Calculated properties

Task: estimate the PBE result for ZnS (Fm-3m) (at 12 GPa).
Answer: relative enthalpy ΔH vs. the R3m polymorph -3.26 meV atom⁻¹